Q: What does a search for surface states (r²SCAN) give for ZnAl2GeN4 (#31) (face: (1 1 0))?
A: The calculated part of the gap that surface states fill is 0.59 eV, the calculated reach of filled surface states into the gap is 0.33 eV and the calculated reach of empty surface states into the gap is 0.26 eV.

Task: estimate the a search for surface states (r²SCAN) result for ThRu2P2 (#62) (remark: may differ on a face or cut of like energy).
Answer: calculated part of the gap that surface states fill 0.28 eV

Q: What does a search for surface states (r²SCAN+rVV10) give for CdIn4Sb4S (#44) (remark: may differ on a face or cut of like energy; a narrow gap among heavy atoms, without spin-orbit coupling)?
A: The calculated part of the gap that surface states fill is 0.00 eV, the calculated reach of filled surface states into the gap is 0.00 eV and the calculated reach of empty surface states into the gap is 0.00 eV.

Task: estimate the a search for surface states (r²SCAN) result for Y3InO6 (#206).
Answer: calculated part of the gap that surface states fill 0.43 eV, calculated reach of filled surface states into the gap 0.43 eV and calculated reach of empty surface states into the gap 0.00 eV

Task: estimate the a search for surface states (r²SCAN) result for MgZrN2 (#141) (face: (1 0 0)).
Answer: calculated part of the gap that surface states fill 0.08 eV, calculated reach of filled surface states into the gap 0.08 eV and calculated reach of empty surface states into the gap 0.00 eV

Q: What does a search for surface states (r²SCAN) give for CdSiN2 (#33) (face: (1 0 0), atoms: as cut)?
A: The calculated part of the gap that surface states fill is 1.69 eV, the calculated reach of filled surface states into the gap is 0.78 eV and the calculated reach of empty surface states into the gap is 0.91 eV.

Task: estimate the a search for surface states (r²SCAN) result for indium niobate (#13) (face: (0 1 0), atoms: as cut).
Answer: calculated part of the gap that surface states fill 0.72 eV, calculated reach of filled surface states into the gap 0.02 eV and calculated reach of empty surface states into the gap 0.70 eV

Task: estimate the a search for surface states (r²SCAN) result for ZnBeSi2N4 (#7) (face: (2 1 0)).
Answer: calculated part of the gap that surface states fill 2.76 eV, calculated reach of filled surface states into the gap 0.97 eV and calculated reach of empty surface states into the gap 1.79 eV